DFT results

| crystal | symmetry | system | theory | remark | result |
|---|---|---|---|---|---|
| wurtzite AlN | #186 | nearest-neighbor Ga_{Al}–Zr_{Al} pair, charge 0, spin 1/2, about Cs symmetry, nucleus: Al with 4 N at 1.85 to 1.90 Å, 3.21 Å from the atom with the most spin, mean of 2 alike | r2SCAN on HSE06 geometries | the sign means little, as η is near 1 | ²⁷Al quadrupolar coupling constant 2.26 MHz |
| sapphire (Al2O3) | - | Os_{Al}, charge 0, spin 1/2, about C3 symmetry, nucleus: Al with 6 O at 1.84 to 2.03 Å, 2.69 Å from the atom with the most spin | r2SCAN on HSE06 geometries | - | ²⁷Al quadrupolar coupling constant 4.43 MHz; net unpaired spin inside the atomic Voronoi polyhedron 0.003 electrons |